According to SevenNet-0 (machine-learned potential), SnSi2O6 (#21) (C222-type order, 33% pairs of dissimilar atoms) has a relative energy taking the C222 atomic ordering with 67% unlike-species pairs as zero of 24.05 meV atom⁻¹.